At the PBEsol level, a neutral vacant Sm site in NbSmNaKO5 in P4/nmm, #129 (36-atom supercell) shows a mean outward shift of the defect site's first shell of neighbours of 0.308 Å and a largest shift of a host atom of 0.310 Å.
At the optPBE-vdW level, the In3Ag3Mg (10-11) surface in R-3, #148 (12.7 Å thick layer) shows a work function of 4.26 eV.
At the SCAN+rVV10 level, neutral Ca on the Au site in InAu2Ca in Fm-3m, #225 (32-atom supercell) shows a density of states within about 0.4 eV of the Fermi level of 0.380 states/eV per atom.
At the SCAN level, Co2RhNi2Al5 in Amm2 shows a density of states within about 0.4 eV of the Fermi level of 0.456 states/eV per atom.